Computed values

hydroxyl-covered (111) facet of bixbyite-structured In$_2$O$_3$ carrying 3.4 bridged OH groups per square nanometer, after taking up 2.3 HCl per square nanometer, removal of one surface atom as H2O(g), surface area of 1.78 nm² per cell
functional: r2SCAN+rVV10
remark: not checked against measurements; a rebuilt layer, which a real surface needn't reach; an upper bound
E$_{rem}$, lowest value among the sites found, any ligands sourced from the surface: 1.03 eV

(2×2)-O/Ru(0001) (1/4 ML O, hcp) with an additional 7.9 Cl nm⁻² adsorbed, removal of one surface atom as RuCl(g), surface area of 1.01 nm² per cell
functional: r2SCAN+rVV10
remark: not checked against measurements; an upper bound
E$_{rem}$, lowest value among the sites found, any ligands sourced from the surface: 6.51 eV

m-HfO$_2$(-111), clean before modification, with 3.1 O nm⁻² converted to 2 F each, removal of one surface atom as HfF4(g), surface area of 1.31 nm² per cell
functional: r2SCAN+rVV10
remark: not checked against measurements; an upper bound
E$_{rem}$, lowest value among the sites found, any ligands sourced from the surface: 7.02 eV

pristine rutile TiO$_2$(110) after adsorption of 7.8 HBr/nm², removal of one surface atom as TiBr4(g), surface area of 1.15 nm² per cell
functional: r2SCAN+rVV10
remark: not checked against measurements; an upper bound; sensitive to the slab's thickness
E$_{rem}$, lowest value among the sites found, any ligands sourced from the surface: 2.00 eV

amorphous Al$_2$O$_3$ with OH (rearranged, 7.2 HF adsorbed per nm²), removal of one surface atom as H2O(g), surface area of 1.11 nm² per cell
functional: HSE06//r2SCAN+rVV10
remark: not checked against measurements; a rebuilt layer, which a real surface needn't reach; an upper bound; one patch of a glass that a learned potential made
E$_{rem}$, lowest value among the sites found, any ligands sourced from the surface: 0.61 eV

Si(111), with one H on each top Si atom, after replacing 0.9 H per nm² by F, removal of one surface atom as SiF(g), 1.15 nm² cell
functional: rev-vdW-DF2//r2SCAN+rVV10
remark: not checked against measurements; an upper bound
E$_{rem}$, lowest value among the sites found, any ligands sourced from the surface: 5.68 eV

hydroxylated m-ZrO$_2$(-111) (4.5 bridging OH nm⁻²) after exchange of 3.0 OH nm⁻² for F, removal of one surface atom as ZrF4(g), surface area of 1.33 nm² per cell
functional: HSE06//r2SCAN+rVV10
remark: not checked against measurements; an upper bound
E$_{rem}$, lowest value among the sites found, any ligands sourced from the surface: 5.26 eV

initially bare Si0.5Ge0.5(100), with buckled dimers (p(2×2)), after adsorbing 13.1 Br per nm², removal of one surface atom as GeBr4(g), 1.23 nm² cell
functional: HSE06//r2SCAN+rVV10
remark: not checked against measurements; a rebuilt layer, which a real surface needn't reach; an upper bound; one random arrangement of the alloy
E$_{rem}$, lowest value among the sites found, any ligands sourced from the surface: 0.68 eV